First-principles data

| crystal | space group | system | method | atomic volume [Å^3/atom] |
|---|---|---|---|---|
| Mg2GeS4 | Fd-3m | - | HSEsol | 19.0 |
| ordered Mg$_{0.2}$Hg$_{0.4}$Zn$_{0.4}$Te | #20 | - | hybrid DFT (HSE06) | 32.4 |
| AlAsIn$_{2}$N$_{2}$ | #156 | -2% biaxial strain in the (0001) plane | GAM | 18.0 |
| Al$_{4}$As$_{3}$InN$_{2}$ | #119 | - | DFT (r2SCAN) | 17.7 |